First-principles data

formula; case; method; remark; net Bader charge of the iridium atom in the ground state [e]; final-state Bader charge of Ir, including the core-hole charge [e]
bare Ir(111); "surface Ir atom (bonded to 9 Ir, and to Zr of the adsorbate; 0.1 Å above the adsorbate-free surface's top heavy atom) beside reacted ZrCp(NMe2)3 (split into C9H17N2Zr (on Ir) and C2H6N (on Ir)), coverage 0.98 per nm²"; r²SCAN on r²SCAN+rVV10 geometries; other products may be lower; -0.39; -0.51